Simulation summary

| Compound | Symmetry | Functional | Density [g/cm³] | Energy above competing phases [meV/atom] |
|---|---|---|---|---|
| TlPrTe4 | P4/nbm | r2SCANh | 6.71 | -5 |